- AlGaNP (space group P3m1, trigonal), -1% strain applied along the [112̄0] axis: PBEsol lowest optical phonon at the zone centre (negative if imaginary) 109.0 cm⁻¹
- ruthenium metal (Ru), +0.5% (0001) biaxial strain: EAM (force field) lowest optical phonon at the zone centre (negative if imaginary) 168.1 cm⁻¹
- NiRuSi₄ (space group R3̄m, rhombohedral): PET-OMat-S (machine-learned potential) lowest optical phonon at the zone centre (negative if imaginary) 85.25 cm⁻¹
- hexaiododisilane (SiI₃) (space group C2/m, monoclinic), lattice fixed to that of SiBr₃: LDA lowest optical phonon at the zone centre (negative if imaginary) 36.17 cm⁻¹
- ordered LaAl₀.₅Ga₀.₅S₃ (space group P4/mmm, tetragonal): MACE-MPA-0 (machine-learned potential) lowest optical phonon at the zone centre (negative if imaginary) -107.2 cm⁻¹
- MgBaSe₂ (space group R3̄m, rhombohedral), 2 GPa: MACE-MPA-0 (machine-learned potential) lowest optical phonon at the zone centre (negative if imaginary) 100.5 cm⁻¹
- Pd₃Co₃FeMn (space group R3̄m, rhombohedral): PET-OMat-S (machine-learned potential) lowest optical phonon at the zone centre (negative if imaginary) 52.51 cm⁻¹
- CrScH₂ (space group Pmmm, orthorhombic), under uniaxial strain of +2% in the [001] direction, other dimensions fixed: MACE-MPA-0 (machine-learned potential) lowest optical phonon at the zone centre (negative if imaginary) 142.7 cm⁻¹
- EuGeSb₂ (space group P3m1, trigonal): SevenNet-l3i5 (machine-learned potential) (remark: doubtful: it relaxed to a cell whose proportions differ from the given one's by over 8%) lowest optical phonon at the zone centre (negative if imaginary) 17.96 cm⁻¹
- Al3P2As (space group P3m1): PBEsol lowest optical phonon at the zone centre (negative if imaginary) 74.25 cm⁻¹, mean electronic relative permittivity 8.708, long-wavelength refractive index (mean over directions) 2.951, birefringence (extraordinary less ordinary index) -0.002
- Hg₂GaK (space group F4̄3m, cubic): WC lowest optical phonon at the zone centre (negative if imaginary) 56.51 cm⁻¹
- MnNiSb (space group F-43m), on the lattice of MnPtSb: SevenNet-l3i5 (machine-learned potential) lowest optical phonon at the zone centre (negative if imaginary) 106.0 cm⁻¹
- Ge2ZrNbO6 (space group P4/mmm): SevenNet-0 (machine-learned potential) lowest optical phonon at the zone centre (negative if imaginary) -340.7 cm⁻¹
- Co₂PdPt (space group Pmmm, orthorhombic): PET-OMat-S (machine-learned potential) lowest optical phonon at the zone centre (negative if imaginary) 91.17 cm⁻¹
- Nb₄W₃ (space group R3̄m, rhombohedral): PET-OMat-S (machine-learned potential) lowest optical phonon at the zone centre (negative if imaginary) 32.09 cm⁻¹
- ordered ZnS₀.₅Se₀.₅ (space group R3̄m, rhombohedral): LDA lowest optical phonon at the zone centre (negative if imaginary) -48.71 cm⁻¹
- AgLiCl2 (space group R-3m), +1% uniaxial strain along [0001], other dimensions held: PBE+D3 lowest optical phonon at the zone centre (negative if imaginary) 64.91 cm⁻¹
- V6PN2 (space group P-31m): MACE-MPA-0 (machine-learned potential) lowest optical phonon at the zone centre (negative if imaginary) 61.29 cm⁻¹
- GaAlSb2 (space group P3m1), -4.5% biaxial strain in the (11-20) plane, other dimensions held: LDA lowest optical phonon at the zone centre (negative if imaginary) 24.93 cm⁻¹
- TlSe-type KInS2 (space group I4/mcm): r2SCAN lowest optical phonon at the zone centre (negative if imaginary) 76.32 cm⁻¹, mean electronic relative permittivity 4.527, long-wavelength refractive index (mean over directions) 2.128, birefringence (extraordinary less ordinary index) 0.292
- PdSeS (space group Pca2₁, orthorhombic), +1.5% biaxial strain in (001), no Poisson relaxation: rVV10 lowest optical phonon at the zone centre (negative if imaginary) 24.49 cm⁻¹
- HfMgAs₂ (space group I4̄2d, tetragonal): PET-OMat-S (machine-learned potential) lowest optical phonon at the zone centre (negative if imaginary) 64.46 cm⁻¹
- InGa3S4 (space group P3m1), on the lattice of InGa3Se4: PET-MAD-S 1.6+D3(BJ) (machine-learned potential) lowest optical phonon at the zone centre (negative if imaginary) 10.05 cm⁻¹
- Hg₃SeTe₂ (space group P3̄m1, trigonal): PBEsol lowest optical phonon at the zone centre (negative if imaginary) -35.95 cm⁻¹